| Crystal | Case | Functional | Remark | Result |
|---|---|---|---|---|
| interstitial hydrogen in low-density amorphous InGaZnO<sub>4</sub> (5.53 g/cm³) | S4 (168-atom structural model) | HISS | a learned potential made the glass; the activation energy is too high, to judge by measurements; corrected for the glass's own relaxation | minimax barrier for long-range diffusion starting at the lowest-energy site, charge state +1 1.39 eV |
| missing oxygen atom in amorphous In-Ga-Zn oxide with In, Ga and Zn in the atomic ratio 1:4:1 | S3 (174-atom structural model) | HISS | a learned potential made the glass; not checked against measurements | minimax barrier for long-range diffusion starting at the lowest-energy site, charge state +2 1.54 eV |